1. Ta5MoTe4 [Cmmm]: LDA volume 21.1 Å³ per atom
2. H4OCdCl2BrF [C2/m]: r2SCAN+rVV10 shear modulus 8 GPa, Young's modulus 21 GPa
3. Sn7Zn16TiSi8P32 [P-4]: r2SCANh volume 20.6 Å³ per atom
4. Ga2ScLu3Sr9O18 [P-3], (11-20) surface: r2SCAN surface energy 1.00 J/m²
5. La3O [I4/mmm]: r2SCAN net magnetic moment 0.00 μB per atom
6. NiScEr [P-62m], H_i: r2SCAN (remark: 4f moments left out) binding energy of one added H atom 0.86 eV, volume that one added H atom takes up 1.4 Å³, change of the cell's net moment with one H atom added 0.00 μB
7. MgHf2B3 [P-3m1]: r2SCAN bulk modulus 142 GPa
8. AlPtNb [Cmcm]: r2SCAN shear modulus 110 GPa, Young's modulus 281 GPa
9. OsRe3ZrY [P-6m2], (20-23) surface: r2SCAN surface energy 2.74 J/m²
10. AlCo3Ta2 [R-3m]: r2SCAN calculated band gap 0.00 eV
11. Cu5PdSe4 [P-4]: r2SCAN calculated band gap 0.00 eV
12. MgGeTeO6 [P42nm]: r2SCAN electronic permittivity by r2SCAN 3.87
13. HfBa2Te4 [Pbam], (201) surface: r2SCAN+rVV10 surface energy 0.37 J/m²
14. PdCu3 [I4/mmm]: r2SCAN shear modulus 51 GPa, Young's modulus 139 GPa
15. CaBe2Ge2-type Ni2SmAs2: r2SCAN volume 16.2 Å³ per atom
16. Sc3Hf2B4C2H2 [R-3m]: r2SCAN density 6.77 g/cm³, energy above competing phases 38 meV/atom, cohesive energy 6.23 eV/atom, states at Fermi level 0.17 per eV per atom
17. Cs4Sc3O6 [P-31m]: r2SCAN (remark: the magnetic order is undecided) largest atomic moment 0.02 μB, magnetisation 0.04 T
18. Be8Mg2C5 [I4/mmm], (001) surface: r2SCAN surface energy 0.86 J/m²
19. Mo6Mg3Rb2O16 [P-3m1]: r2SCAN net magnetic moment 0.00 μB per atom
20. MgAl2SiN4 [Pc]: r2SCAN formation energy -1.48 eV per atom
21. Fe2B [P-62m]: r2SCAN shear modulus 123 GPa, Young's modulus 309 GPa [lab value: Fe2B (I4/mcm): Young's modulus = 300 GPa]
22. NbGe2 [P6222]: r2SCAN-L volume 16.3 Å³ per atom
23. IrAl4ScBa6O15 [Pc], (010) surface: r2SCAN ionization potential 4.43 eV
24. HfBa2O4 [I4/mmm]: r2SCAN+rVV10 net magnetic moment 0.00 μB per atom
25. Sr6HfO8 [Fm-3m], (100) surface: r2SCAN surface energy 0.66 J/m²
26. GaMo3Si5 [Fmm2]: r2SCAN shear modulus 158 GPa, Young's modulus 379 GPa
27. Cu3RbO4 [P4/mmm]: r2SCAN+U+rVV10 net magnetic moment 0.00 μB per atom
28. NaYTe2 [R-3m], (0001) surface: r2SCAN+rVV10 surface energy 0.47 J/m²
29. InSmSrSeS3 [Pnma]: the study of doping limits (r2SCAN+rVV10, against HSE06's band edges) p-type doping limit above the valence-band top 1.13 eV, n-type doping limit below the conduction-band bottom 0.69 eV, lower doping limit 0.69 eV
30. TlCsI4 [P21/c]: G0W0 with spin-orbit coupling calculated band gap 2.62 eV
31. Co3GdB2 [P6/mmm]: r2SCAN (remark: the magnetic order is undecided) net magnetic moment 0.00 μB per atom [lab value: saturation moment per atom = 1.15 μB]
32. FeK8Sb7S16 [P-1]: r2SCAN+rVV10 density 3.15 g/cm³, energy above competing phases 22 meV/atom, cohesive energy 3.40 eV/atom